First-principles data

ordered In₂.₅Ga₀.₅N₂As (space group P1) was studied in vdW-DF2, where its DOS near E_F (about ±0.4 eV) equals 0.096 states/eV per atom.
ordered WNbGe₀.₅Si₃.₅ (space group P4mm) was studied in HSE12, where its DOS near E_F (about ±0.4 eV) equals 0.183 states/eV per atom.
ordered W₀.₂₅Mo₀.₇₅ (space group Immm) was studied in AM05, where its DOS near E_F (about ±0.4 eV) equals 0.611 states/eV per atom.
SrSi2 (space group P63/mmc) was studied in r2SCAN-L, where its DOS near E_F (about ±0.4 eV) equals 0.266 states/eV per atom.
MoNi₂Ti₃ (space group P4/mmm) was studied in WC, where its DOS near E_F (about ±0.4 eV) equals 1.102 states/eV per atom.
Within SCAN+rVV10, C₂SnTi₃ MAX phase is found to have a DOS near E_F (about ±0.4 eV) of 0.315 states/eV per atom.
Within LDA, I₂PdTe (space group P2₁/m) is found to have a DOS near E_F (about ±0.4 eV) of 0.224 states/eV per atom.
C₆LaRh₃Y₂ (space group C2) was studied in SG4, where its DOS near E_F (about ±0.4 eV) equals 0.222 states/eV per atom.
Within PBEsol, Pd₂Ta (space group C2/m) is found to have a DOS near E_F (about ±0.4 eV) of 0.588 states/eV per atom.
Cd₃LaLuSc (space group I4/mmm) (fixed LaLuScAg₃ cell) was studied in PBEsol, where its DOS near E_F (about ±0.4 eV) equals 0.946 states/eV per atom.
ordered PtSi₀.₅Ge₀.₅ (space group Pmc2₁) was studied in OFR2, where its DOS near E_F (about ±0.4 eV) equals 0.250 states/eV per atom.
OSeTi₂ (space group P6̄2m) was studied in BEEF-vdW, where its DOS near E_F (about ±0.4 eV) equals 0.338 states/eV per atom.
CrNi5 (space group P4/mmm) was studied in PBEsol, where its DOS near E_F (about ±0.4 eV) equals 1.434 states/eV per atom, its near-E_F spin polarization equals -33.54 % and its largest local magnetic moment (spin contribution) equals 0.647 μ_B.
Ca₂GaRu₂Si (space group P4mm) was studied in HSE06, where its DOS near E_F (about ±0.4 eV) equals 0.305 states/eV per atom and its largest normal-mode wavenumber at the simulation cell's Brillouin-zone center equals 390.8 cm-1.
Within r2SCAN+SOC, FeIr₆Nb (space group P6̄m2) (remark: not the ground state) is found to have a DOS near E_F (about ±0.4 eV) of 0.674 states/eV per atom, a largest local magnetic moment (spin contribution) of 3.225 μ_B, a magnitude of the largest atomic orbital magnetic moment of 0.103 μ_B and a mixing enthalpy with respect to P63/mmc NbIr₃ and P63/mmc FeIr₃ of 26.44 meV/atom.
Within r²SCAN, ordered Ba₀.₅Ca₂.₅GaO (space group I4/mmm) is found to have a DOS near E_F (about ±0.4 eV) of 0.425 states/eV per atom and a largest normal-mode wavenumber at the simulation cell's Brillouin-zone center of 346.2 cm-1.